First-principles data

Calculations on V_Ba^× in InAuBa2O4 in P4/mmm, tetragonal (32-atom cell, from the pure elements) with vdW-DF-cx (remark: doubtful: it includes the strain energy of another functional's geometry) yield a defect formation energy of 7.8 eV.

Calculations on a neutral N-on-C antisite in Hf4CN3 in C2/m (48-atom cell) with GGA-PBEsol yield a density of states within about 0.4 eV of the Fermi level of 0.268 states/eV per atom.